First-principles data

- FeBrCl in Cmc21, orthorhombic: r2SCAN+U+rVV10 energy of exfoliation 13.3 meV/Å², per-atom exfoliation energy 52 meV/atom, ΔV_vac across the monolayer 0.09 eV, net magnetic moment of the monolayer 4 μB per formula unit
- TaS2 in P63/mmc, layer: kind 2 of 2: r2SCAN+rVV10 energy of exfoliation 24.2 meV/Å², per-atom exfoliation energy 78 meV/atom, monolayer E_vac − E_VBM 6.13 eV